{"compound": "A-lanthana", "system": "point defect Zn_{La}, charge 0, spin 1/2, about Cs symmetry, nucleus: La with 7 O at 2.31 to 2.70 Å, 2.7 Å from the atom with the most spin", "method": "HSE06 hybrid DFT", "remark": "a lower, rearranged state exists; the isotropic part lacks core polarization", "isotropic hyperfine constant a_iso of ¹³⁹La [MHz]": -6.28, "anisotropic ¹³⁹La hyperfine coupling constant b (A∥ = a + 2b) [MHz]": 24.9}